First-principles data

full-Heusler CrRu₂Si / PET-OMat-S (machine-learned potential) (remark: not the ground state) / average volume per atom: 12.9 Å³/atom
GeHfO4 in Cmmm, (100) surface, 6.6 Å film / WC / ionization energy: 8.11 eV